Q: What does vdW-DF-cx give for orthorhombic nickel monogermanide (space group Pnma)?
A: The density of states within about 0.4 eV of the Fermi energy is 0.316 states/eV per atom.

Q: What does HSE06 give for a two-dimensional (2D) nanosheet of BiSbTe3 (two layers, turned 180°, Te over Te)?
A: The calculated lowest direct bandgap is 1.147 eV.

Task: estimate the PBE+D3(BJ) result for a two-dimensional (2D) nanosheet of bismuth triselenide (Bi2Se3).
Answer: ionisation energy 5.91 eV

Q: What does LDA give for a two-dimensional (2D) nanosheet of YInCl2 (two layers, parallel, Cl over Cl)?
A: The calculated energy band gap is 0.00 eV.

Task: estimate the PET-OMat-S+D3(BJ) (machine-learned potential) result for a two-dimensional (2D) nanosheet of anhydrous magnesium chloride (MgCl2) (two layers, parallel, Cl over a deeper Cl).
Answer: interlayer binding energy E_b of the two sheets 0.195 J/m2

Task: estimate the PBE+D3(BJ) result for a sheet of TiSSe (two layers, parallel, S over Ti).
Answer: calculated energy band gap 0.00 eV

Q: What does MACE-MPA-0 (machine-learned potential) give for ordered In0.5Ga0.5P (space group Pmc21) (1 + 1 superlattice)?
A: The cell volume per atom is 23.7 A^3/atom.

Q: What does LDA give for a two-dimensional (2D) nanosheet of Bi2SeTe2 (two layers, parallel, Te over Te) (remark: doubtful)?
A: The electron affinity is 5.30 eV.

Q: What does rVV10 give for a two-dimensional (2D) nanosheet of GeGaSbTe4 (two layers, parallel, Te over Te) (remark: doubtful)?
A: The vacuum work function is 5.03 eV.

Task: estimate the PET-OMat-S (machine-learned potential) result for FeHgSb2 (space group P-3m1).
Answer: B_0 44 GPa

Q: What does PBEsol give for In2GaAsPSb (space group Pc) (2 + 2 superlattice)?
A: The formation enthalpy is -0.12 eV/atom.

Task: estimate the PBE+D3(BJ) result for a two-dimensional (2D) nanosheet of Y2Te2Se (two layers, turned 180°, Te over Y) (remark: doubtful).
Answer: ionisation energy 5.69 eV

Task: estimate the r2SCAN result for Nb3Hg (space group Pm-3n).
Answer: density of states within about 0.4 eV of the Fermi energy 1.228 states/eV per atom

Q: What does r2SCAN give for a two-dimensional (2D) nanosheet of ordered InTe0.5Se0.5 (remark: doubtful)?
A: The ionisation energy is 5.55 eV.

Q: What does HSE06@PBE give for a two-dimensional (2D) nanosheet of InSbSeTe2 (two layers, turned 180°, Te over Se)?
A: The calculated energy band gap is 0.69 eV.

Q: What does AM05 give for CoNiSi2Ge2 (space group P4/mmm) (2 + 2 superlattice)?
A: The density of states within about 0.4 eV of the Fermi energy is 0.311 states/eV per atom.

Task: estimate the PBE+D3(BJ) result for a sheet of WSSe (two layers, turned 180°, Se over S).
Answer: interlayer binding energy E_b of the two sheets 0.379 J/m2

Q: What does r2SCAN give for TaVNbCN2 (space group Amm2) (1 + 1 superlattice)?
A: The calculated energy band gap is 0.00 eV.

Q: What does HSEsol give for a two-dimensional (2D) nanosheet of ordered In0.5Ga0.5Se0.5Te0.5 (two layers, turned 180°, Te over Se)?
A: The calculated lowest direct bandgap is 1.858 eV.

Q: What does PBEsol give for NbVW2Ge4Si4 (space group Pmmm) (1 + 1 superlattice) (remark: doubtful: it includes the strain energy of another functional's geometry)?
A: The formation enthalpy is -0.31 eV/atom.

Q: What does RPBE give for L10 NiPd (1 + 1 superlattice)?
A: The magnetization M is 0.56 μ_B/atom.

Q: What does PET-OMAD-S+D3(BJ) (machine-learned potential) give for La2Y2SbBi3 (space group P4/mmm) (1 + 1 superlattice)?
A: The shear modulus (VRH average) is 18.73 GPa, the VRH-averaged elastic modulus E is 50.00 GPa and the maximum phonon frequency at Γ (simulation cell) is 148.5 1/cm.

Task: estimate the WC result for Sc2TaNbO8 (space group Pmmm) (1 + 1 superlattice) (remark: doubtful: it includes the strain energy of another functional's geometry).
Answer: formation enthalpy -3.16 eV/atom

Task: estimate the revPBE+D3(BJ)+SOC result for a two-dimensional (2D) nanosheet of cadmium diiodide (CdI2) (two layers, parallel, I over a deeper I).
Answer: electron affinity 3.73 eV